According to mBEEF, rhombohedral Be2 Cd1 S5 Zn2 (R3m) (P = 12 GPa) has a cell volume per atom of 16.4 Å3/atom.